Calculated properties

compound, symmetry, system, observed, theory, remark, result
RbTlSe, "R3m, rhombohedral", -, -, PET-OMAD-S (machine-learned potential), -, volume per atom 36 Å3/atom
Ta₂W₃Mn, "R-3m, rhombohedral", at the lattice parameters of Ta₂V₃Mn, -, AM05, -, average DOS within approximately ±0.2 eV of the Fermi level 1.218 states/eV per atom
Pt₅Au, "P-62m, hexagonal", -, -, hybrid DFT (HSE06), -, average DOS within approximately ±0.2 eV of the Fermi level 1.216 states/eV per atom
La4SbAs3, Pm-3m, -, -, DFT-PBEsol, -, K0 67 GPa
SbS2, C2/m, -, -, HSE06+D3(BJ), -, largest normal-mode wavenumber at the simulation cell's Brillouin-zone center 502.8 1/cm
MoPtAl₂, "P4/mmm, tetragonal", at the lattice parameters of MoCuAl₂, -, hybrid DFT (HSE06), "doubtful: differences from other cells or methods may come from unequal k-meshes, smearings or other settings", min. optical phonon freq. at Γ (imag. as negative) 114.0 1/cm
MgMoO₄, "P2₁/c, monoclinic", -, -, hybrid DFT (HSE06), -, average of the 4 shortest interatomic distances from the Mg site 1.941 Å
RbLi2BiBr3Cl3, P1, +0.5% biaxial strain in the (100) plane, -, GW (G0W0@r2SCAN), -, calculated VBM–CBM gap 5.7 eV
Cs2RbKCl2F2, P2/m, -, -, PBEsol+D3(BJ), doubtful, reciprocal of the direction-averaged inverse hole effective mass 3.735 mₑ
K₂HgSnSe₄, "I-42m, tetragonal", -, K2HgSnSe4 (tetragonal): band gap 2.01 eV, LC-ωPBE, -, calculated VBM–CBM gap 7.0 eV
VWTaO₆, "P4₂nm, tetragonal", -, -, DFT (r2SCAN), not the ground state, volume per atom 11 Å3/atom
Fe₄Zn₃GaAl₄, "Imm2, orthorhombic", -, -, DFT-PBEsol, "doubtful: the average over energy may be far from the value at the Fermi level itself, and can even change the other way", average DOS within approximately ±0.4 eV of the Fermi level 0.800 states/eV per atom
InAl₂As₃, "Imm2, orthorhombic", -1.2% isotropic strain within the (001) plane, -, DFT (r2SCAN), -, strain energy 2.416 meV atom⁻¹; mean in-plane normal stress in the tension-positive convention -1.321 GPa
wurtzite ZnO, "P6₃mc, hexagonal", +1.6% isotropic strain within the (11-20) plane, "unstrained ZnO (wurtzite, P63mc): band gap 3.4 eV (300 K)", TASK, -, calculated VBM–CBM gap 2.0 eV
Nb₂Mo₄IrPt, "Pm, monoclinic", -, -, PET-OMAD-S (machine-learned potential), -, enthalpy of formation -0.2 eV/atom
Z-phase TaCrN, P4/nmm, "+1% biaxial strain in the (100) plane, other dimensions held", -, HISS, -, calculated VBM–CBM gap 0.0 eV
BaSrPt₂Ge₆, "Amm2, orthorhombic", -, -, DFT (r2SCAN), "doubtful: the k-mesh, or the interpolation on it, may be too coarse", unit-cell parameter a 6.430 Å; b lattice parameter 6.471 Å
La₂Zn₂GeSn, "P-6m2, hexagonal", -, -, MACE-MPA-0 (machine-learned potential), -, shear modulus (VRH average) 39.27 GPa; E_Hill 96.30 GPa; stiffness matrix element C11 130.2 GPa; stiffness matrix element C12 35.57 GPa; stiffness matrix element C13 38.47 GPa; stiffness matrix element C33 66.83 GPa
Ag₂Se, "Pnma, orthorhombic", -, Ag2Se (P212121): Debye temperature 141 K (298 K), PET-OMAD-S (machine-learned potential), -, ΘD (elastic) 172.6 K
CuAl₃P₂Se₂, "P-4m2, tetragonal", +2% isotropic strain within the (001) plane, -, hybrid DFT (HSE06), -, calculated VBM–CBM gap 1.9 eV
K₄Pd₂S₃O₃, "Cm, monoclinic", -, -, DFT (r2SCAN), -, enthalpy of formation -0.8 eV/atom
Cs6OTe2, P-3m1, -, -, DFT-PBEsol, -, volume per atom 41 Å3/atom
In2Al2Sb3As, P-4m2, -, -, DFT (r2SCAN), -, reciprocal of the direction-averaged inverse hole effective mass 0.130 mₑ
Ba₄SeS₂Te, "Pmmm, orthorhombic", "+1.5% [001] uniaxial strain, lateral dimensions fixed", -, DFT (r2SCAN), -, min. optical phonon freq. at Γ (imag. as negative) 37.78 1/cm; average high-frequency dielectric constant 4.701; zero-frequency electronic refractive index (directional average) 2.168
RuCoNiAl3, P4mm, +2% biaxial strain in the (001) plane, -, HSE12, -, volume per atom 12 Å3/atom
ScGaAl₃As₅, "Imm2, orthorhombic", -, -, DFT (LDA), -, calculated VBM–CBM gap 1.1 eV
Cs2InBr5, P4/mmm, -, -, hybrid DFT (HSE06), -, enthalpy of formation -1.5 eV/atom
Ti₄AuAsN₂, "P-6m2, hexagonal", -, -, r2SCAN+rVV10, -, average DOS within approximately ±0.2 eV of the Fermi level 0.426 states/eV per atom
LaScO2Te, I4mm, -, -, PET-OMat-S (machine-learned potential), -, volume per atom 19 Å3/atom
InAl₂PAs₂, "I-4m2, tetragonal", -, -, GFN1-xTB (tight binding), -, K0 65 GPa
Ca₃Fe₂O₅, "Immm, orthorhombic", -, -, LDA+SOC, -, net magnetic moment μ 0.5 μB per atom
PtV2Si2, P4/mbm, on the lattice of PtNi2Si2, -, hybrid DFT (HSE06), -, calculated VBM–CBM gap 0.0 eV